Q: What does PBE+D3(BJ) give for SnMoS4 [Cm]?
A: The lattice parameter along the a axis is 11.40 Å, the length of lattice vector b is 3.355 Å, the unit cell dimension c is 6.252 Å, the volumetric mass density is 4.844 g/cm³, the mean NN distance is 2.439 Å and the lattice parameter β (conventional cell) is 100.6 degrees.

Task: estimate the rev-vdW-DF2 result for CoNi3Ge2Si2 [Pm].
Answer: near-Fermi-level density of states (DOS, window half-width ≈ 0.2 eV) 0.279 states/eV per atom

Q: What does PW91 give for NiAs-type CrTe [P63/mmc] (spins ferromagnetic)?
A: The near-Fermi-level density of states (DOS, window half-width ≈ 0.4 eV) is 0.647 states/eV per atom, the spin polarization near E_F is 35.08 % and the max. atomic spin moment m_s is 3.183 Bohr magnetons.
Experiment gives CrTe (NiAs type, P63/mmc) an ordered moment of 2.45 μB (for Cr).

Q: What does SevenNet-0 (machine-learned potential) give for ZrGe2SiTe8 [C2/m] (remark: doubtful: it relaxed to a cell whose proportions differ from the given one's by over 8%)?
A: The Hill shear modulus is 10.52 GPa and the Young's modulus (Voigt–Reuss–Hill average) is 28.79 GPa.